r2SCAN-D4//ωB97X-D3(BJ) gives Ta(OH)3I2 + H2O → Ta(OH)4I + HI (gas-phase protonolysis) (remark: the same calculation in ωB97M-V missed its lab check on activation energies) a ΔH_TS (298 K, singlet, step 1 of 2, vs. separated reactants) of -27.2 kJ/mol.
r2SCAN-D4//ωB97X-D3(BJ) gives gas-phase ligand exchange between ReF6 and AlH3 to form ReHF5 and AlH2F (remark: not checked against measurements; strong spin-orbit coupling is left out) a transition-state enthalpy at 298 K relative to the separated reactants, doublet path, step 2 of 2 of -104.1 kJ/mol.
PBE0-D3(BJ)//ωB97X-D3(BJ) gives the gas-phase protolysis Ta(OH)3Br2 + H2O → Ta(OH)4Br + HBr (remark: the same calculation in ωB97M-V missed its lab check on activation energies) a ΔH_TS (298 K, singlet, step 1 of 2, vs. separated reactants) of -15.4 kJ/mol.
PW6B95-D3(BJ)//ωB97X-D3(BJ) gives the gas-phase ligand exchange PtH(CH3)(cod) + SiH4 ⟶ PtH2(cod) + SiH3CH3 (cod: 1,5-cyclooctadiene) (remark: not checked against measurements) a ΔH_TS (298 K, singlet, step 1 of 2, vs. separated reactants) of 45.3 kJ/mol.
PBE0-D3(BJ)//ωB97X-D3(BJ) gives the gas-phase silylation Ni(Me-amd)2 + Si2H6 → Ni(Me-amd)(SiH3) + SiH3N(C(CH3)(NCH3))(CH3) (Me-amd: N,N'-dimethylacetamidinate) (remark: not checked against measurements; spin-contaminated; a far lower saddle may exist) a ΔH_TS (298 K, singlet, step 1 of 2, vs. separated reactants) of 52.4 kJ/mol.
PW6B95-D3(BJ)//ωB97X-D3(BJ) gives the gas-phase ligand exchange MoH2(EtCp)2 + AlH3 → MoH3(EtCp) + AlH2(EtCp) (remark: not checked against measurements) a ΔH_TS (298 K, singlet, step 1 of 2, vs. separated reactants) of 72.1 kJ/mol.
PBE0-D3(BJ)//ωB97X-D3(BJ) predicts that the gas-phase ligand metathesis Co(acac)2 + SiCl4 → Co(acac)Cl + SiCl3OC(CH3)(CHC(CH3)(O)) (acac: acetylacetonate) (remark: not checked against measurements) has a transition-state enthalpy at 298 K relative to the separated reactants, quartet path, step 1 of 2 of 31.8 kJ/mol.
ωB97M-V//ωB97X-D3(BJ) predicts that ligand exchange between RhH(CO)4 and SiH3N(CH3)2 to give Rh(N(CH3)2)(CO)4 and SiH4 in the gas phase (remark: not checked against measurements; DFT didn't confirm the whole path; part of the path wasn't followed, so the barrier may be higher) has an enthalpy change from the separated reactants to the singlet activated complex at 298 K of 182.1 kJ/mol.